3C-silicon carbide, substitutional B on the C site, total magnetic moment 1 μB for q = 0 and 0 μB for q = -1 by DFT (r2SCAN) -> mass-weighted displacement ΔQ between the charge states (0/-1) 0.71 amu^½ Å, largest displacement of an atom between the charge states (0/-1) 0.06 Å
InGaZnO4 (IGZO) in P2/m, substitutional W on the In site complexed with an interstitial F atom, with an ordered cation distribution, In sublattice site surrounded by 6 O at 2.19 Å on average, net spin moment 0 μB when the charge is +2 and 1 μB when it is +1, in a metastable geometry when it is +1 by HISS -> mass-weighted displacement ΔQ between the charge states (+2/+1) 2.90 amu^½ Å, largest displacement of an atom between the charge states (+2/+1) 0.16 Å